Calculated properties

According to Meep, on r2SCAN with the gap of HSE06, Ca3SnTe4 in R-3m, #166 has a wire-grid PER at 248 nm of 25.9 dB and an optical transmission through the wire-grid polarizer (WGP) at 248 nm of 49 %.
According to Meep, on r2SCAN, SrMgBi2 in I4/mmm, #139 has a wire-grid PER at 248 nm of 24.8 dB and an optical transmission through the wire-grid polarizer (WGP) at 248 nm of 50 %.
At the Meep, on r2SCAN+rVV10 level, NaCu4As2 in R-3m shows a wire-grid PER at 248 nm of 26.6 dB and an optical transmission through the wire-grid polarizer (WGP) at 248 nm of 44 %.
According to Meep, on r2SCAN with the gap of HSE06, CsSmMnSe3 in Cmcm, #63 has a wire-grid PER at 248 nm of 20.8 dB and an optical transmission through the wire-grid polarizer (WGP) at 248 nm of 53 %.
At the Meep, on r2SCAN+rVV10 level, MgBi2 in C2/m, #12 shows a wire-grid PER at 248 nm of 20.7 dB and an optical transmission through the wire-grid polarizer (WGP) at 248 nm of 50 %.
According to Meep, on r2SCAN, PuNi2Ge2 in I4/mmm, #139 has a wire-grid PER at 248 nm of 37.4 dB and an optical transmission through the wire-grid polarizer (WGP) at 248 nm of 43 %.
According to Meep, on r2SCAN with the gap of VASP's r2SCAN, Nd6RuO12 in R-3, #148 (gap: own, wavelength: 248, period: 100, width: 30, height: 150) has a wire-grid PER at 248 nm of 9.7 dB and an optical transmission through the wire-grid polarizer (WGP) at 248 nm of 71 %.
At the Meep, on r2SCAN level, NiAsSe in P213, #198 shows a wire-grid PER at 248 nm of 27.1 dB and an optical transmission through the wire-grid polarizer (WGP) at 248 nm of 46 %.
According to Meep, on r2SCAN, NpPu6O12 in R-3, #148 has a wire-grid PER at 248 nm of 11.9 dB and an optical transmission through the wire-grid polarizer (WGP) at 248 nm of 66 %.
According to Meep, on r2SCAN+rVV10, La3Sb2Te in Immm, #71 has a wire-grid PER at 248 nm of 34.2 dB and an optical transmission through the wire-grid polarizer (WGP) at 248 nm of 44 %.
According to an index that was given by hand, Sc8As4S3 in C2/m, #12 (gap: HSE06, wavelength: 248, period: 100, width: 30, height: 150) (remark: with an index that was given by hand) has a wire-grid PER at 248 nm of 25.6 dB, an optical transmission through the wire-grid polarizer (WGP) at 248 nm of 45 %, an index of refraction of the film at 248 nm of 1.82 and a k_film(248 nm) of 2.08.
According to Meep, on r2SCAN, V6MnGa in Pm-3, #200 has a wire-grid PER at 248 nm of 28.5 dB and an optical transmission through the wire-grid polarizer (WGP) at 248 nm of 56 %.
According to Meep, on r2SCAN+U with the gap of HSE06, Sc3WO7 in C2221, #20 has a wire-grid PER at 248 nm of 17.5 dB and an optical transmission through the wire-grid polarizer (WGP) at 248 nm of 56 %.
At the Meep, on r2SCAN with the gap of HSE06 level, Ge2TeSe in R-3m shows a wire-grid PER at 248 nm of 16.4 dB and an optical transmission through the wire-grid polarizer (WGP) at 248 nm of 52 %.
According to Meep, on r2SCAN, Co5Ru2Si in Pbam has a wire-grid PER at 248 nm of 23.3 dB and an optical transmission through the wire-grid polarizer (WGP) at 248 nm of 48 %.
At the Meep, on r2SCAN with the gap of HSE06 level, MgMn2O4 (magnesium manganite) in I41/amd, #141 shows a wire-grid PER at 248 nm of 7.0 dB and an optical transmission through the wire-grid polarizer (WGP) at 248 nm of 77 %.
According to Meep, on r2SCAN with the gap of HSE06, LaZnSbO in P4/nmm, #129 has a wire-grid PER at 248 nm of 27.7 dB and an optical transmission through the wire-grid polarizer (WGP) at 248 nm of 49 %.
At the Meep, on r2SCAN level, Zr2ZnN in Cmcm shows a wire-grid PER at 248 nm of 31.7 dB and an optical transmission through the wire-grid polarizer (WGP) at 248 nm of 44 %.
According to Meep, on r2SCAN, MgAu4In in Cmmm, #65 has a wire-grid PER at 248 nm of 15.5 dB and an optical transmission through the wire-grid polarizer (WGP) at 248 nm of 40 %.
According to Meep, on r2SCAN, TmCu4Ag in F-43m, #216 has a wire-grid PER at 248 nm of 19.8 dB and an optical transmission through the wire-grid polarizer (WGP) at 248 nm of 43 %.
According to Meep, on r2SCAN, HfNb2C2 in Immm, #71 has a wire-grid PER at 248 nm of 34.7 dB and an optical transmission through the wire-grid polarizer (WGP) at 248 nm of 45 %.
At the Meep, on r2SCAN level, Zr2Pd2In in P4/mbm, #127 shows a wire-grid PER at 248 nm of 32.0 dB and an optical transmission through the wire-grid polarizer (WGP) at 248 nm of 46 %.
At the Meep, on r2SCAN level, V2Al in I4/mmm, #139 shows a wire-grid PER at 248 nm of 24.9 dB and an optical transmission through the wire-grid polarizer (WGP) at 248 nm of 49 %.
At the Meep, on r2SCAN with the gap of HSE06 level, orthorhombic lead bismuth niobate shows a wire-grid PER at 248 nm of 10.5 dB and an optical transmission through the wire-grid polarizer (WGP) at 248 nm of 57 %.